Computed values

MoF5_ads on molybdenum (321) by rev-vdW-DF2 (remark: this method missed its lab check on binding energies; some starts fell apart, so it may be short-lived) => harmonic free energy of adsorption at 10 Pa (200 °C) -3.27 eV, harmonic free energy of adsorption at 10 Pa (300 °C) -2.97 eV, harmonic free energy of adsorption at 10 Pa (400 °C) -2.68 eV
gaseous MoCl(CO)5⁺, triplet, cation of: pentacarbonylchloromolybdenum by B2GP-PLYP-D3(BJ)//ωB97X-D3(BJ) (remark: the singlet is spin-contaminated, so the true gap is probably about twice this) => electronic energy of the singlet relative to the triplet 0.19 eV